First-principles data

RuSi (P2<sub>1</sub>3, No. 198), on the lattice of CoSi by PET-OMAD-S (machine-learned potential) -> lowest optical phonon frequency at Γ (imaginary shown as negative) 204.2 cm^-1
NaPb (P4/mmm, No. 123) by MACE-MPA-0 (machine-learned potential) -> lowest optical phonon frequency at Γ (imaginary shown as negative) 102.8 cm^-1